Calculated properties

| Crystal | Case | Method | Remark | Result |
|---|---|---|---|---|
| a-InGaO (In:Ga = 2:1) | Ga atom (bonded to 4 O; 2.81 Å from the defect) at interstitial H (charge -1; as a hydroxyl; nearest metals In at 2.6 Å, In at 2.8 Å, In at 2.8 Å, In at 2.8 Å and Ga at 2.8 Å) | LAK on r2SCAN geometries | such values missed their lab check; a learned potential made the glass; metals trap two of the electrons, and in HSE06 such forms are almost never as stable as charge +1; includes a lasting rearrangement of the glass | quadrupole coupling C_Q of ⁷¹Ga -8.1 MHz |
| a-GaZnO (Ga:Zn = 1:1) | Ga atom (bonded to 4 O; 3.63 Å from the defect) at an O vacancy (charge +2; the missing O was bonded to 1 Ga and 2 Zn; nearest metals Ga at 2.3 Å, Zn at 2.4 Å, Zn at 2.9 Å, Ga at 2.9 Å and Ga at 3.1 Å) | DFT (r2SCAN) | such values missed their lab check; a learned potential made the glass | quadrupole coupling C_Q of ⁷¹Ga 13.9 MHz; field-gradient asymmetry η 0.64 |
| a-InGaO (In:Ga = 1:2) | Ga atom (bonded to 5 O at 1.84 to 2.20 Å), pristine, quenched model 4 | HSE06 on r2SCAN geometries | such values missed their lab check; a learned potential made the glass | quadrupole coupling C_Q of ⁷¹Ga 18.2 MHz |
| a-GaZnO (Ga:Zn = 5:1) | Ga atom (neighbours O at 1.83, 1.83, 1.84 and 1.85 Å; nearest metal Ga at 3.03 Å; 2.19 Å from the defect) at an O vacancy (charge +2; the missing O was bonded to 3 Ga; nearest metals Ga at 2.0 Å, Ga at 2.2 Å, Ga at 2.2 Å, Ga at 3.1 Å and Ga at 3.6 Å) | DFT (r2SCAN) | such values missed their lab check; a learned potential made the glass | quadrupole coupling C_Q of ⁷¹Ga 19.8 MHz; field-gradient asymmetry η 0.26 |
| a-GaZnO (Ga:Zn = 2:1) | Ga atom (bonded to 4 O; 3.07 Å from the defect) (the lower in coupling of 2 such) at an O vacancy (charge +2; the missing O was bonded to 2 Ga and 1 Zn; nearest metals Ga at 1.8 Å, Zn at 2.3 Å, Ga at 2.4 Å, Ga at 3.1 Å and Ga at 3.1 Å) | HSE06 on r2SCAN geometries | such values missed their lab check; a learned potential made the glass | quadrupole coupling C_Q of ⁷¹Ga -12.0 MHz |
| amorphous In-Ga-Zn-O (In:Ga:Zn = 1:3:6) | Ga atom (bonded to 5 O; 3.68 Å from the defect) at an O vacancy holding one H (charge +1; as H on metal; the missing O was bonded to 3 In and 1 Zn; nearest metals In at 2.2 Å, In at 2.5 Å, Zn at 2.5 Å, In at 2.5 Å and In at 3.0 Å) | LAK on r2SCAN geometries | such values missed their lab check; a learned potential made the glass | quadrupole coupling C_Q of ⁷¹Ga -25.6 MHz |
| amorphous In-Ga-Zn-O (In:Ga:Zn = 2:1:3) | Ga atom (bonded to 5 O; 2.95 Å from the defect) at interstitial H (charge -1; as H on metal; nearest metals Zn at 1.6 Å, In at 1.9 Å, Zn at 2.4 Å, Zn at 2.5 Å and Ga at 2.9 Å) | HSE06 on r2SCAN geometries | such values missed their lab check; a learned potential made the glass; usually not the lowest form at this charge | quadrupole coupling C_Q of ⁷¹Ga 17.9 MHz |
| amorphous In-Ga-Zn-O (In:Ga:Zn = 2:3:1) | Ga atom (neighbours O at 1.87, 1.96, 1.97, 1.98 and 2.05 Å; nearest metal In at 3.04 Å; 3.98 Å from the defect) at an O vacancy (charge +2; the missing O was bonded to 4 In; nearest metals In at 2.0 Å, In at 2.3 Å, In at 2.3 Å, In at 2.4 Å and Ga at 3.8 Å) | DFT (r2SCAN) | such values missed their lab check; a learned potential made the glass; includes a lasting rearrangement of the glass | quadrupole coupling C_Q of ⁷¹Ga 14.0 MHz; field-gradient asymmetry η 0.34 |
| a-InGaZnO4 (low density, 5.53 g/cc) | Ga atom (bonded to 4 O; 3.16 Å from the defect) at interstitial H (charge +1; as a hydroxyl; nearest metals Zn at 2.4 Å, Ga at 2.7 Å, Zn at 2.8 Å, Ga at 2.8 Å and Zn at 2.9 Å) | HSE06 on r2SCAN geometries | such values missed their lab check; a learned potential made the glass | quadrupole coupling C_Q of ⁷¹Ga 15.4 MHz |
| amorphous In-Ga-Zn-O (In:Ga:Zn = 3:2:1) | Ga atom (bonded to 4 O; to 5 O without the defect; 3.30 Å from the defect) at interstitial H (charge -1; as a hydroxyl; nearest metals Ga at 2.3 Å, Ga at 2.5 Å, In at 2.6 Å, In at 3.1 Å and In at 3.2 Å) | HSE06 on r2SCAN geometries | such values missed their lab check; a learned potential made the glass; metals trap two of the electrons, and in HSE06 such forms are almost never as stable as charge +1; includes a lasting rearrangement of the glass | quadrupole coupling C_Q of ⁷¹Ga -18.2 MHz |
| amorphous In-Ga-Zn-O (In:Ga:Zn = 1:2:1) | Ga atom (bonded to 4 O; 3.85 Å from the defect) at an O vacancy with one H 3.9 Å away (charge -1; as H on metal; the missing O was bonded to 2 Ga and 1 Zn; the metals nearest to the vacant site are Ga at 1.3 Å, Ga at 2.1 Å, In at 2.1 Å, Ga at 3.3 Å and Ga at 3.4 Å) | DFT (r2SCAN) | such values missed their lab check; a learned potential made the glass; metals trap two of the electrons, and in HSE06 such forms are almost never as stable as charge +1 | quadrupole coupling C_Q of ⁷¹Ga 11.3 MHz; field-gradient asymmetry η 0.65 |
| a-InGaO (In:Ga = 1:1) | Ga atom (with a share of the trapped electrons; neighbours O at 1.87, 1.97 and 2.04 Å; nearest metal Ga at 2.54 Å; 3.99 Å from the defect) at an O vacancy holding one H (charge -1; as H on metal; the missing O was bonded to 2 In and 2 Ga; nearest metals Ga at 1.9 Å, In at 2.1 Å, In at 2.2 Å, Ga at 2.3 Å and Ga at 3.6 Å) | DFT (r2SCAN) | such values missed their lab check; a learned potential made the glass; metals trap two of the electrons, and in HSE06 such forms are almost never as stable as charge +1 | quadrupole coupling C_Q of ⁷¹Ga -29.8 MHz; field-gradient asymmetry η 0.82 |
| a-InGaO (In:Ga = 1:5) | Ga atom (bonded to 4 O; 3.66 Å from the defect) at an O vacancy holding two H (charge +2; as one H on metal and a hydroxyl; the missing O was bonded to 3 Ga; nearest metals Ga at 1.8 Å, Ga at 2.1 Å, Ga at 2.1 Å, Ga at 3.1 Å and Ga at 3.6 Å) | DFT (r2SCAN) | such values missed their lab check; a learned potential made the glass | quadrupole coupling C_Q of ⁷¹Ga 20.0 MHz; field-gradient asymmetry η 0.68 |
| amorphous In-Ga-Zn oxide (In:Ga:Zn = 2:2:1) | Ga atom (bonded to 4 O; 3.81 Å from the defect) at interstitial H (charge +1; as a hydroxyl; nearest metals In at 2.7 Å, Zn at 2.9 Å, In at 3.0 Å, Zn at 3.0 Å and In at 3.0 Å) | HSE06 on r2SCAN geometries | such values missed their lab check; a learned potential made the glass; includes a lasting rearrangement of the glass; the sign means little, as η is near 1 | quadrupole coupling C_Q of ⁷¹Ga 16.4 MHz |
| non-crystalline Ga2O3 | Ga atom (bonded to 4 O; 3.29 Å from the defect) at an O vacancy holding one H (charge +1; as H on metal; the missing O was bonded to 3 Ga; nearest metals Ga at 1.9 Å, Ga at 2.2 Å, Ga at 2.2 Å, Ga at 3.2 Å and Ga at 3.4 Å) | DFT (r2SCAN) | such values missed their lab check; a learned potential made the glass | quadrupole coupling C_Q of ⁷¹Ga 8.6 MHz; field-gradient asymmetry η 0.82 |
| amorphous In-Ga-Zn-O (In:Ga:Zn = 4:2:3) | Ga atom (bonded to 4 O; 3.23 Å from the defect) at an O vacancy (charge +2; the missing O was bonded to 1 In, 1 Ga and 1 Zn; nearest metals In at 2.3 Å, Zn at 2.7 Å, Zn at 2.7 Å, Ga at 3.2 Å and Ga at 3.4 Å) | DFT (r2SCAN) | such values missed their lab check; a learned potential made the glass; includes a lasting rearrangement of the glass | quadrupole coupling C_Q of ⁷¹Ga -21.3 MHz; field-gradient asymmetry η 0.81 |
| amorphous In-Ga-Zn-O (In:Ga:Zn = 1:4:1) | Ga atom (bonded to 4 O at 1.83 to 1.95 Å) (the 2nd highest in coupling of 3 such), pristine, quenched model 7 | HSE06 on r2SCAN geometries | such values missed their lab check; a learned potential made the glass | quadrupole coupling C_Q of ⁷¹Ga 20.0 MHz |
| amorphous In-Ga-Zn oxide (In:Ga:Zn = 1:1:2) | Ga atom (bonded to 4 O and 1 H; to 4 O without the defect; 1.78 Å from the defect) at an O vacancy with one H 3.1 Å away (charge -1; as H on metal; the missing O was bonded to 2 Ga and 1 Zn; the metals nearest to the vacant site are In at 1.8 Å, Zn at 2.1 Å, Ga at 2.7 Å, In at 3.0 Å and Ga at 3.1 Å) | DFT (r2SCAN) | such values missed their lab check; a learned potential made the glass; it may ionize in a larger cell; metals trap two of the electrons, and in HSE06 such forms are almost never as stable as charge +1 | quadrupole coupling C_Q of ⁷¹Ga 22.4 MHz; field-gradient asymmetry η 0.31 |
| amorphous Ga-Zn oxide (Ga:Zn = 1:5) | Ga atom (bonded to 4 O; 2.92 Å from the defect) at interstitial H (charge -1; as a hydroxyl; nearest metals Zn at 2.3 Å, Zn at 2.3 Å, Zn at 2.4 Å, Zn at 2.6 Å and Zn at 2.9 Å) | HSE06 on r2SCAN geometries | such values missed their lab check; a learned potential made the glass; it may ionize in a larger cell; metals trap two of the electrons, and in HSE06 such forms are almost never as stable as charge +1; includes a lasting rearrangement of the glass | quadrupole coupling C_Q of ⁷¹Ga 13.9 MHz |
| amorphous In-Ga-Zn-O (In:Ga:Zn = 1:3:2) | Ga atom (bonded to 4 O at 1.82 to 1.86 Å) (the highest in coupling of 3 such), pristine, quenched model 8 | DFT (r2SCAN) | such values missed their lab check; a learned potential made the glass | quadrupole coupling C_Q of ⁷¹Ga 15.9 MHz; field-gradient asymmetry η 0.24 |
| amorphous In-Ga-Zn-O (In:Ga:Zn = 2:1:1) | Ga atom (bonded to 6 O; 3.47 Å from the defect) at two interstitial H from a split H2 (charge 0; as one H on metal and a hydroxyl; the metals nearest to either H are In at 1.7 Å, Zn at 2.5 Å, Ga at 2.6 Å, In at 2.6 Å and Ga at 3.0 Å) | LAK on r2SCAN geometries | such values missed their lab check; a learned potential made the glass; the structure isn't a minimum in HSE06 | quadrupole coupling C_Q of ⁷¹Ga -22.6 MHz |